1. amorphous Ge<sub>0.4</sub>As<sub>0.17</sub>Se<sub>0.43</sub>: r2SCAN+rVV10 (remark: a learned potential made the glass; this method failed its lab check; its conductivities tend to be low) thermal conductivity at 100 K from Allen-Feldman theory 0.166 W m⁻¹ K⁻¹, thermal conductivity at 150 K from Allen-Feldman theory 0.179 W m⁻¹ K⁻¹, thermal conductivity at 200 K from Allen-Feldman theory 0.184 W m⁻¹ K⁻¹, thermal conductivity at 250 K from Allen-Feldman theory 0.187 W m⁻¹ K⁻¹, thermal conductivity at 400 K from Allen-Feldman theory 0.190 W m⁻¹ K⁻¹, thermal conductivity at 500 K from Allen-Feldman theory 0.191 W m⁻¹ K⁻¹
2. amorphous Ge20P10Se52Te18: r2SCAN+rVV10 (remark: a learned potential made the glass; this method failed its lab check; its conductivities tend to be low) thermal conductivity at 100 K from Allen-Feldman theory 0.118 W m⁻¹ K⁻¹, thermal conductivity at 150 K from Allen-Feldman theory 0.125 W m⁻¹ K⁻¹, thermal conductivity at 200 K from Allen-Feldman theory 0.128 W m⁻¹ K⁻¹, thermal conductivity at 250 K from Allen-Feldman theory 0.129 W m⁻¹ K⁻¹, thermal conductivity at 400 K from Allen-Feldman theory 0.131 W m⁻¹ K⁻¹, thermal conductivity at 500 K from Allen-Feldman theory 0.131 W m⁻¹ K⁻¹
3. amorphous Zr56Hf44 oxide: r2SCAN+rVV10 (remark: a learned potential made the glass; this method failed its lab check; its conductivities tend to be low) thermal conductivity at 600 K from Allen-Feldman theory 1.10 W m⁻¹ K⁻¹
4. amorphous Ti76Zn17Ta7 oxide: r2SCAN+rVV10 (remark: a learned potential made the glass; this method failed its lab check; its conductivities tend to be low) thermal conductivity at 600 K from Allen-Feldman theory 1.32 W m⁻¹ K⁻¹
5. amorphous Si<sub>0.86</sub>Ti<sub>0.14</sub>O<sub>2</sub>: r2SCAN+rVV10 (remark: a learned potential made the glass; the cells have voids; this method failed its lab check; its conductivities tend to be low) thermal conductivity at 600 K from Allen-Feldman theory 1.09 W m⁻¹ K⁻¹
6. amorphous Sb13Te37S27Se23: r2SCAN+rVV10 (remark: a learned potential made the glass; this method failed its lab check; its conductivities tend to be low) thermal conductivity at 100 K from Allen-Feldman theory 0.134 W m⁻¹ K⁻¹, thermal conductivity at 150 K from Allen-Feldman theory 0.140 W m⁻¹ K⁻¹, thermal conductivity at 200 K from Allen-Feldman theory 0.142 W m⁻¹ K⁻¹, thermal conductivity at 250 K from Allen-Feldman theory 0.144 W m⁻¹ K⁻¹, thermal conductivity at 400 K from Allen-Feldman theory 0.145 W m⁻¹ K⁻¹, thermal conductivity at 500 K from Allen-Feldman theory 0.145 W m⁻¹ K⁻¹
7. amorphous Ti<sub>0.68</sub>Nb<sub>0.18</sub>Al<sub>0.14</sub>O<sub>2.02</sub>: r2SCAN+rVV10 (remark: a learned potential made the glass; this method failed its lab check; its conductivities tend to be low) thermal conductivity at 600 K from Allen-Feldman theory 1.36 W m⁻¹ K⁻¹
8. amorphous C56B30N14 at 2.801 g/cm³: r2SCAN+rVV10 (remark: a learned potential made the glass; this method failed its lab check; its conductivities tend to be low) thermal conductivity at 100 K from Allen-Feldman theory 0.462 W m⁻¹ K⁻¹, thermal conductivity at 150 K from Allen-Feldman theory 0.875 W m⁻¹ K⁻¹, thermal conductivity at 200 K from Allen-Feldman theory 1.29 W m⁻¹ K⁻¹, thermal conductivity at 250 K from Allen-Feldman theory 1.67 W m⁻¹ K⁻¹, thermal conductivity at 400 K from Allen-Feldman theory 2.45 W m⁻¹ K⁻¹, thermal conductivity at 500 K from Allen-Feldman theory 2.76 W m⁻¹ K⁻¹
9. amorphous silicon oxynitride (N/(N+O) = 0.21): r2SCAN+rVV10 (remark: a learned potential made the glass; this method failed its lab check; its conductivities tend to be low) thermal conductivity at 100 K from Allen-Feldman theory 0.418 W m⁻¹ K⁻¹, thermal conductivity at 150 K from Allen-Feldman theory 0.605 W m⁻¹ K⁻¹, thermal conductivity at 200 K from Allen-Feldman theory 0.740 W m⁻¹ K⁻¹, thermal conductivity at 250 K from Allen-Feldman theory 0.840 W m⁻¹ K⁻¹, thermal conductivity at 400 K from Allen-Feldman theory 1.02 W m⁻¹ K⁻¹, thermal conductivity at 500 K from Allen-Feldman theory 1.09 W m⁻¹ K⁻¹
10. amorphous zirconium lanthanum magnesium hafnium oxynitride (La/(Zr+La+Mg+Hf) = 0.31, Mg/(Zr+La+Mg+Hf) = 0.24, Hf/(Zr+La+Mg+Hf) = 0.11, N/(N+O) = 0.12): r2SCAN+rVV10 (remark: a learned potential made the glass; this method failed its lab check; its conductivities tend to be low) thermal conductivity at 600 K from Allen-Feldman theory 0.936 W m⁻¹ K⁻¹
11. amorphous Zr50Hf25Y25 oxide: r2SCAN+rVV10 (remark: a learned potential made the glass; this method failed its lab check; its conductivities tend to be low) thermal conductivity at 100 K from Allen-Feldman theory 0.451 W m⁻¹ K⁻¹, thermal conductivity at 150 K from Allen-Feldman theory 0.639 W m⁻¹ K⁻¹, thermal conductivity at 200 K from Allen-Feldman theory 0.773 W m⁻¹ K⁻¹, thermal conductivity at 250 K from Allen-Feldman theory 0.866 W m⁻¹ K⁻¹, thermal conductivity at 400 K from Allen-Feldman theory 1.01 W m⁻¹ K⁻¹, thermal conductivity at 500 K from Allen-Feldman theory 1.05 W m⁻¹ K⁻¹
12. amorphous Si<sub>0.21</sub>Te<sub>0.49</sub>Se<sub>0.3</sub>: r2SCAN+rVV10 (remark: a learned potential made the glass; this method failed its lab check; its conductivities tend to be low) thermal conductivity at 100 K from Allen-Feldman theory 0.107 W m⁻¹ K⁻¹, thermal conductivity at 150 K from Allen-Feldman theory 0.112 W m⁻¹ K⁻¹, thermal conductivity at 200 K from Allen-Feldman theory 0.115 W m⁻¹ K⁻¹, thermal conductivity at 250 K from Allen-Feldman theory 0.116 W m⁻¹ K⁻¹, thermal conductivity at 400 K from Allen-Feldman theory 0.118 W m⁻¹ K⁻¹, thermal conductivity at 500 K from Allen-Feldman theory 0.118 W m⁻¹ K⁻¹
13. amorphous As<sub>0.43</sub>S<sub>0.57</sub>: r2SCAN+rVV10 (remark: a learned potential made the glass; this method failed its lab check; its conductivities tend to be low) thermal conductivity at 600 K from Allen-Feldman theory 0.193 W m⁻¹ K⁻¹
14. amorphous Ge<sub>0.15</sub>Sb<sub>0.2</sub>Se<sub>0.65</sub>: r2SCAN+rVV10 (remark: a learned potential made the glass; this method failed its lab check; its conductivities tend to be low) thermal conductivity at 600 K from Allen-Feldman theory 0.148 W m⁻¹ K⁻¹
15. amorphous Hf<sub>0.77</sub>La<sub>0.18</sub>Si<sub>0.05</sub>O<sub>1.91</sub>: r2SCAN+rVV10 (remark: a learned potential made the glass; this method failed its lab check; its conductivities tend to be low) thermal conductivity at 600 K from Allen-Feldman theory 0.936 W m⁻¹ K⁻¹
16. amorphous Ta55La18Nb16Hf11 oxide: r2SCAN+rVV10 (remark: a learned potential made the glass; this method failed its lab check; its conductivities tend to be low) thermal conductivity at 100 K from Allen-Feldman theory 0.359 W m⁻¹ K⁻¹, thermal conductivity at 150 K from Allen-Feldman theory 0.480 W m⁻¹ K⁻¹, thermal conductivity at 200 K from Allen-Feldman theory 0.568 W m⁻¹ K⁻¹, thermal conductivity at 250 K from Allen-Feldman theory 0.633 W m⁻¹ K⁻¹, thermal conductivity at 400 K from Allen-Feldman theory 0.743 W m⁻¹ K⁻¹, thermal conductivity at 500 K from Allen-Feldman theory 0.779 W m⁻¹ K⁻¹
17. amorphous Ag<sub>0.05</sub>Sb<sub>0.25</sub>Te<sub>0.2</sub>Se<sub>0.5</sub>: r2SCAN+rVV10 (remark: a learned potential made the glass; this method failed its lab check; its conductivities tend to be low) thermal conductivity at 100 K from Allen-Feldman theory 0.150 W m⁻¹ K⁻¹, thermal conductivity at 150 K from Allen-Feldman theory 0.158 W m⁻¹ K⁻¹, thermal conductivity at 200 K from Allen-Feldman theory 0.160 W m⁻¹ K⁻¹, thermal conductivity at 250 K from Allen-Feldman theory 0.162 W m⁻¹ K⁻¹, thermal conductivity at 400 K from Allen-Feldman theory 0.163 W m⁻¹ K⁻¹, thermal conductivity at 500 K from Allen-Feldman theory 0.164 W m⁻¹ K⁻¹
18. amorphous In76Ga18Zn6 oxide: r2SCAN+rVV10 (remark: a learned potential made the glass; this method failed its lab check; its conductivities tend to be low) thermal conductivity at 600 K from Allen-Feldman theory 0.866 W m⁻¹ K⁻¹
19. amorphous Sn<sub>0.57</sub>Ga<sub>0.23</sub>Ge<sub>0.2</sub>O<sub>1.885</sub>: r2SCAN+rVV10 (remark: a learned potential made the glass; this method failed its lab check; its conductivities tend to be low) thermal conductivity at 600 K from Allen-Feldman theory 0.879 W m⁻¹ K⁻¹
20. amorphous Hf76La19Si5 oxide: r2SCAN+rVV10 (remark: a learned potential made the glass; this method failed its lab check; its conductivities tend to be low) thermal conductivity at 600 K from Allen-Feldman theory 0.935 W m⁻¹ K⁻¹
21. amorphous Si30Ge12Te58: r2SCAN+rVV10 (remark: a learned potential made the glass; this method failed its lab check; its conductivities tend to be low) thermal conductivity at 600 K from Allen-Feldman theory 0.129 W m⁻¹ K⁻¹
22. amorphous Ti33Pb28Nb20Si19 oxide: r2SCAN+rVV10 (remark: a learned potential made the glass; the cells have voids; this method failed its lab check; its conductivities tend to be low) thermal conductivity at 600 K from Allen-Feldman theory 0.752 W m⁻¹ K⁻¹
23. amorphous Si<sub>0.61</sub>Zr<sub>0.21</sub>Ge<sub>0.18</sub>O<sub>2</sub>: r2SCAN+rVV10 (remark: a learned potential made the glass; this method failed its lab check; its conductivities tend to be low) thermal conductivity at 100 K from Allen-Feldman theory 0.380 W m⁻¹ K⁻¹, thermal conductivity at 150 K from Allen-Feldman theory 0.495 W m⁻¹ K⁻¹, thermal conductivity at 200 K from Allen-Feldman theory 0.571 W m⁻¹ K⁻¹, thermal conductivity at 250 K from Allen-Feldman theory 0.625 W m⁻¹ K⁻¹, thermal conductivity at 400 K from Allen-Feldman theory 0.725 W m⁻¹ K⁻¹, thermal conductivity at 500 K from Allen-Feldman theory 0.762 W m⁻¹ K⁻¹
24. amorphous silicon-nitrogen (60 at.% Si and 40 at.% N, density 2.742 g/cm³): r2SCAN+rVV10 (remark: a learned potential made the glass; this method failed its lab check; its conductivities tend to be low) thermal conductivity at 100 K from Allen-Feldman theory 0.479 W m⁻¹ K⁻¹, thermal conductivity at 150 K from Allen-Feldman theory 0.720 W m⁻¹ K⁻¹, thermal conductivity at 200 K from Allen-Feldman theory 0.882 W m⁻¹ K⁻¹, thermal conductivity at 250 K from Allen-Feldman theory 0.990 W m⁻¹ K⁻¹, thermal conductivity at 400 K from Allen-Feldman theory 1.16 W m⁻¹ K⁻¹, thermal conductivity at 500 K from Allen-Feldman theory 1.21 W m⁻¹ K⁻¹
25. amorphous silicon zirconium oxynitride (Zr/(Si+Zr) = 0.22, N/(N+O) = 0.35): r2SCAN+rVV10 (remark: a learned potential made the glass; this method failed its lab check; its conductivities tend to be low) thermal conductivity at 100 K from Allen-Feldman theory 0.391 W m⁻¹ K⁻¹, thermal conductivity at 150 K from Allen-Feldman theory 0.563 W m⁻¹ K⁻¹, thermal conductivity at 200 K from Allen-Feldman theory 0.689 W m⁻¹ K⁻¹, thermal conductivity at 250 K from Allen-Feldman theory 0.783 W m⁻¹ K⁻¹, thermal conductivity at 400 K from Allen-Feldman theory 0.955 W m⁻¹ K⁻¹, thermal conductivity at 500 K from Allen-Feldman theory 1.02 W m⁻¹ K⁻¹
26. amorphous Ti<sub>0.73</sub>Al<sub>0.27</sub>O<sub>1.865</sub>: r2SCAN+rVV10 (remark: a learned potential made the glass; this method failed its lab check; its conductivities tend to be low) thermal conductivity at 600 K from Allen-Feldman theory 1.56 W m⁻¹ K⁻¹
27. amorphous C70Si24H6 at 2.014 g/cm³: r2SCAN+rVV10 (remark: a learned potential made the glass; this method failed its lab check; its conductivities tend to be low) thermal conductivity at 600 K from Allen-Feldman theory 1.15 W m⁻¹ K⁻¹
28. amorphous Hf<sub>0.58</sub>Al<sub>0.25</sub>Ta<sub>0.17</sub>O<sub>1.96</sub>: r2SCAN+rVV10 (remark: a learned potential made the glass; this method failed its lab check; its conductivities tend to be low) thermal conductivity at 600 K from Allen-Feldman theory 0.989 W m⁻¹ K⁻¹
29. amorphous Ta<sub>0.55</sub>Nb<sub>0.45</sub>O<sub>2.5</sub>: r2SCAN+rVV10 (remark: a learned potential made the glass; the cells have voids; this method failed its lab check; its conductivities tend to be low) thermal conductivity at 100 K from Allen-Feldman theory 0.342 W m⁻¹ K⁻¹, thermal conductivity at 150 K from Allen-Feldman theory 0.459 W m⁻¹ K⁻¹, thermal conductivity at 200 K from Allen-Feldman theory 0.541 W m⁻¹ K⁻¹, thermal conductivity at 250 K from Allen-Feldman theory 0.601 W m⁻¹ K⁻¹, thermal conductivity at 400 K from Allen-Feldman theory 0.703 W m⁻¹ K⁻¹, thermal conductivity at 500 K from Allen-Feldman theory 0.737 W m⁻¹ K⁻¹
30. amorphous In<sub>0.42</sub>Si<sub>0.3</sub>Mg<sub>0.14</sub>Zn<sub>0.14</sub>O<sub>1.51</sub>: r2SCAN+rVV10 (remark: a learned potential made the glass; this method failed its lab check; its conductivities tend to be low) thermal conductivity at 600 K from Allen-Feldman theory 0.777 W m⁻¹ K⁻¹
31. amorphous Ga<sub>0.36</sub>In<sub>0.33</sub>Sn<sub>0.31</sub>O<sub>1.66</sub>: r2SCAN+rVV10 (remark: a learned potential made the glass; this method failed its lab check; its conductivities tend to be low) thermal conductivity at 600 K from Allen-Feldman theory 0.914 W m⁻¹ K⁻¹
32. amorphous C51H28Si21 at 2.037 g/cm³: r2SCAN+rVV10 (remark: a learned potential made the glass; the alloy has partly unmixed; this method failed its lab check; its conductivities tend to be low) thermal conductivity at 600 K from Allen-Feldman theory 0.911 W m⁻¹ K⁻¹